We ran HSE06 on MgFe2F6 (Pnnm) and found that its high-frequency dielectric constant ε_∞ is 2.17, its refractive index (RI) is 1.47, its optical anisotropy Δn is 0.030, its reflectivity below the band gap is 0.037 and its α_el is 7.52 Å³ per formula unit.
When PtP2S6 (R3) (at 600 K) is calculated with r2SCAN+rVV10, the lattice thermal conductivity κ_L is 5.1 W m⁻¹ K⁻¹, the lattice contribution to thermal conductivity in the isotopically pure limit is 5.1 W m⁻¹ K⁻¹, the κ_ph with boundary scattering for 100 nm grains is 3.1 W m⁻¹ K⁻¹, the lattice component of thermal diffusivity is 2.7 mm²/s, the ρc_v is 1.91 MJ/(m³ K) and the anharmonic phonon line width in % of frequency (heat-capacity-weighted average) is 1.7.
We ran HSE06 on TiCoRuAl (F-43m) and found that its high-frequency dielectric constant ε_∞ is 29.1, its refractive index (RI) is 5.40, its optical anisotropy Δn is 0.000, its reflectivity below the band gap is 0.472 and its α_el is 11.2 Å³ per formula unit.
We ran r2SCAN on Sc4InS2 (Cmcm) and found that its plasma energy ħω_p is 2.7 eV, its Fermi velocity v_F (rms) is 0.30 ×10⁶ m/s, its N(E_F) for both spins is 0.65 per eV per atom, its EPC constant λ is 0.37, its transport electron-phonon coupling constant is 0.41 and its median phonon energy weighted by α_tr²F(ω)/ω is 18 meV.